{"compound": "Al₂Pt₉Sn", "space_group": "P3̄m1", "method": "SCAN+rVV10", "density of states within about 0.4 eV of the Fermi energy [states/eV per atom]": 0.413}
{"compound": "Ru₂Si", "space_group": "Fm3̄m", "method": "hybrid DFT (HSE06)", "cell volume per atom [Å³/atom]": 14.3}